| crystal | symmetry | system | method | remark | result |
|---|---|---|---|---|---|
| ordered TiSi₀.₆₂₅Ge₀.₃₇₅ | Pm | +2% (001) biaxial strain | LDA | - | electronic DOS in a window of about ±0.4 eV centered on the Fermi energy 0.628 states/eV per atom |
| In2Al4N3Sb3 | P3m1 | at 6 GPa | LDA | - | electronic DOS in a window of about ±0.4 eV centered on the Fermi energy 0.261 states/eV per atom |
| SnZrNb₂S₈ (tin zirconium niobium sulfide) | P3m1 | +0.8% (0001) biaxial strain | GFN1-xTB (tight binding) | doubtful: it relaxed to a cell whose proportions differ from the given one's by over 8% | electronic DOS in a window of about ±0.4 eV centered on the Fermi energy 0.739 states/eV per atom; E_strain 1.035 meV/atom; average in-plane stress (tensile positive) 0.806 GPa |
| Cs₂LuTa₂O₈ (cesium lutetium tantalum oxide) | P4/mmm | - | PBE | doubtful | electronic DOS in a window of about ±0.4 eV centered on the Fermi energy 0.383 states/eV per atom |
| AlHf₃C₂ MAX phase | - | - | PBEsol | - | electronic DOS in a window of about ±0.4 eV centered on the Fermi energy 0.253 states/eV per atom |
| B1 InN | - | initially in the B1 phase | PBE+rVV10L | - | electronic DOS in a window of about ±0.4 eV centered on the Fermi energy 0.037 states/eV per atom |
| Cd₃Al₂O₆ (cadmium aluminum oxide) | R3m | - | PBE | doubtful | electronic DOS in a window of about ±0.4 eV centered on the Fermi energy 0.051 states/eV per atom |
| intermetallic Mn₂AuPd | Pmmm | - | optB86b-vdW | - | electronic DOS in a window of about ±0.4 eV centered on the Fermi energy 0.519 states/eV per atom; max. atomic spin moment ms 3.673 μB |
| ordered ZrS₀.₅Se₁.₅ | P3̄m1 | - | PBE+D3(BJ) | doubtful | electronic DOS in a window of about ±0.4 eV centered on the Fermi energy 0.268 states/eV per atom |
| intermetallic Li₂Pb₅ | P4/mbm | - | PBEsol | doubtful: the k-mesh, or the interpolation on it, may be too coarse | electronic DOS in a window of about ±0.4 eV centered on the Fermi energy 0.392 states/eV per atom |
| ordered Co₂Ge₀.₂₅Si₀.₇₅ | Pm | - | RPBE | - | electronic DOS in a window of about ±0.4 eV centered on the Fermi energy 0.956 states/eV per atom; spin polarization ratio near the Fermi energy -6.93 %; max. atomic spin moment ms 0.411 μB |
| Ta₂NbN₃ (tantalum niobium nitride) | P6̄m2 | - | PBE | - | electronic DOS in a window of about ±0.4 eV centered on the Fermi energy 0.082 states/eV per atom |